DFT results

Crystal; System; Theory; Si Bader charge q (ground state) [e]
rhombohedral lanthanum aluminium oxide; silicon-magnesium pair (Si_Al–Mg_Al), charge 0, atom: Si with 6 O at 1.75 to 1.83 Å, part of the defect; r²SCAN; 3.22